α-gallium oxide, Ni in an interstitial position, q = +2, spin state 2S = 2 / DFT-r2SCAN / on-site spring constant k_min of nickel in the most compliant direction: 17.3 eV/Å² / on-site force constant of Ni along the intermediate principal axis: 17.3 eV/Å² / Ni self-force constant along the stiffest principal axis: 24.1 eV/Å²
reaction Ir(C2H4)2(Cp)* → Ir(cyclo[CCHCHCHCH])(C2H4)2* + H* on Ir(211) precovered with 7.7 O per nm², slab area 1.82 × 10⁻¹⁴ cm² per cell / harmonic transition-state theory on RPBE//rev-vdW-DF2 (remark: any barrier to entering the layer is left out; may be too fast, as any rise to the separated fragments isn't counted) / log10 of the reactive sticking probability at 300 °C, assuming no blocking by the layer: -15.2